First-principles data

Compound & System & Functional & Remark & Reaction energy (from the separated reactants to the adsorbed products) [eV] \\
\hline
amorphous HfO2 surface with an OH density of 6.7 nm⁻² & reaction Hf(NMe2)4 → HfC8H24N4(H)* (in which the surface's O-H bond parts, with what it took from the surface in brackets; Hf(NMe2)4 = tetrakis(dimethylamido)hafnium) at a full inhibitor layer of 1-octanethiol (bound by OctSH + OH* → C8H17S* + H2O; 4.2 per nm²), less one molecule per cell,, 1.19 nm² cell & optB88-vdW//r²SCAN+rVV10 & not checked against measurements; one patch of a glass that a learned potential made & -1.88 \\